DFT results

W(110) surface covered by half a monolayer of oxygen on triply coordinated sites in a (2×1) pattern, bis(ethylcyclopentadienyl)ruthenium adsorbed on a full inhibitor layer of aniline (bound by aniline → C6H6N* + ½ H2; 3.5 per nm²), less one molecule per cell,, 10 Pa gas pressure, 1.70 nm² cell by transition-state theory on rev-vdW-DF2//r2SCAN+rVV10 (remark: not checked against measurements; with estimated vibrations) => log10 of the fractional coverage of physisorbed or chemisorbed intact molecules in equilibrium with the gas at 250 °C, not counting reactions -5.7